First-principles data

PBEsol gives SnC3Si8 (Cm, No. 8) an electron band mass of 0.29 mₑ.

PBEsol gives Ge2HfSi3N8 (Pm, No. 6) an electron band mass of 0.40 mₑ.

PBEsol gives ZrGe2Si3N8 (R-3m, No. 166) an electron band mass of 0.28 mₑ.

PBE+D3(BJ) gives InGaS2 (P-3m1) an electron band mass of 0.17 mₑ.

LDA gives berndtite (tin(IV) sulfide) (P-3m1, No. 164) an electron band mass of 0.36 mₑ.

r2SCAN predicts that Al2AsSb (R3m) has an electron band mass of 0.13 mₑ.

r2SCAN+rVV10 predicts that beta-GaS (P63/mmc) has an electron band mass of 0.58 mₑ.

LDA gives stannous oxide (SnO) (Pmn2_1, No. 31) an electron band mass of 0.33 mₑ.

PBE predicts that Pb2SrF6 (P-3m1, No. 164) (remark: doubtful) has an electron band mass of 1.01 mₑ.

PBE+D3(BJ) gives ordered In0.75Ga0.25Se0.75S0.25 (Pm, No. 6) an electron band mass of 0.09 mₑ.

LDA gives a freestanding sheet of Zr3S4Se2 (C2/m, No. 12) (1 layer) (remark: doubtful) an electron band mass of 0.40 mₑ.

PBEsol predicts that ordered Zn0.375Hg0.125Cd0.5Te (C2, No. 5) has an electron band mass of 0.05 mₑ.